DFT results

1. Gd3MnAlS7 [P63]: r2SCAN mean-field critical temperature 374 K, ΘCW -69 K